We ran HSE06 ΔSCF on r²SCAN geometries on a Zn atom (neighbours O at 2.04, 2.06, 2.14 and 2.25 Å; H at 1.80 Å; nearest metal Zn at 2.74 Å; 1.8 Å from the defect) at an O vacancy holding one H (charge +1; as H on metal; the missing O was bonded to 1 In and 3 Zn; nearest metals Zn at 1.9 Å, Zn at 2.0 Å, In at 2.0 Å, Zn at 2.8 Å and Zn at 3.3 Å) in amorphous-phase InGaZnO4 (remark: not checked against measurements; a learned potential made the glass; includes a lasting rearrangement of the glass; without the cell's charged background, about 0.2 eV higher per unit of positive charge) and found that its Zn 2p BE shift vs. mean Zn BE of the defect-free film is 0.59 eV.